dehydrated amorphous SiO2 with strained, exposed Si sites and 1.4 free OH/nm², C atom (in C4H10Ga; bonded to 3 H and C; one of 2 alike) of reacted GaEt3 (split into C4H10Ga (on O) and C2H5 (on Si)), surface coverage 0.69 nm⁻²; r2SCAN on r2SCAN+rVV10 geometries (remark: one small patch, and a learned potential made the glass; the surface is metastable, as it has a lower form; other products may be lower); Bader charge of C (ground state): 0.03 e; Bader charge of C (with the core hole, counting its charge): -1.11 e; adsorbate's gain of Bader electrons with the core hole (which overstates the charge transfer): 0.09; range of the initial-state C 1s shifts over the like atoms (highest less lowest): 0.16 eV
uncovered (0001) face of ruthenium, C atom (bonded to H, 2 C and Ru; one of 6 alike) of intact adsorbed RuCp2, surface coverage 0.99 nm⁻²; r2SCAN on r2SCAN+rVV10 geometries (remark: partly dissociated, with a bond stretched by over 18%; at best metastable, as a reacted form is lower); Bader charge of C (ground state): -0.11 e; Bader charge of C (with the core hole, counting its charge): -1.20 e; adsorbate's gain of Bader electrons with the core hole (which overstates the charge transfer): 0.87